Calculated properties

1. coincidence interface of Si-terminated CoSi2(111) with two sheets of graphene, matched at 3:7 surface cells, rotated by 10.9°, graphene strained by 0.1% and 0.1%: RPBE+D4 (remark: not checked against measurements; an idealized interface) W_sep, cleavage plane in CoSi₂ behind its interfacial layer 4.55 J/m^2
2. coincidence interface of Si-terminated CoSi2(111) with Ta-terminated WC-type TaN(0001), matched at 7:12 surface cells, rotated by 10.9°, TaN strained by -2.2% and -2.2%: r2SCAN+rVV10 (remark: not checked against measurements; an idealized interface) W_sep, cleavage plane in CoSi₂ behind its interfacial layer 3.46 J/m^2
3. coincidence interface of Si-terminated CoSi2(111) with Ti(0001), matched at 7:12 surface cells, rotated by 10.9°, Ti strained by -2.2% and -2.2%: r2SCAN+rVV10 (remark: not checked against measurements; an idealized interface; the partner has distorted; the interface was relaxed in a higher electronic state; its electronic or magnetic state is unsure) W_sep, cleavage plane in CoSi₂ behind its interfacial layer 3.85 J/m^2